compound	system	functional	remark	result
an interstitial O2 molecule in amorphous In-Ga-Zn oxide (In:Ga:Zn = 3:1:1)	mean over sites beside voids	DFT (r2SCAN)	a learned potential made the glass; not checked against measurements, and a related check on crystals missed	transition level below conduction band (0/-2) 0.06 eV; transition level below conduction band (0/-1) 0.15 eV; transition level below conduction band (-1/-2) -0.03 eV
V_O filled by one H in low-density amorphous InGaZnO4 (mass density 5.53 g/cm³)	mean over 3 sites with 2 In + 1 Ga around the site	hybrid DFT (HSE06)	a learned potential made the glass; not checked against measurements; the RPA puts such levels lower in energy; some of its traps are shallow in r2SCAN, and may ionise in a larger cell	transition level below conduction band (+1/-1) -0.46 eV; transition level below conduction band (+1/-1, after any downhill hop at each charge) -0.68 eV
O_i in a-In-Ga-Zn-O (In:Ga:Zn = 4:2:3)	mean over sites	DD-PBE0	a learned potential made the glass; not checked against measurements, and a related check on crystals missed	transition level below conduction band (0/-2) 1.12 eV; transition level above valence band (0/-2) 1.96 eV
substitutional N on the O site in amorphous Ga-Zn-O (Ga:Zn = 5:1)	at an O site originally bonded to Ga at 1.80 Å, Ga at 1.83 Å, Zn at 2.03 Å	hybrid DFT (HSE06)	a learned potential made the glass; not checked against measurements, and a related check on crystals missed; the RPA puts such levels lower in energy; one site in one model	transition level below conduction band (+1/-1) 1.46 eV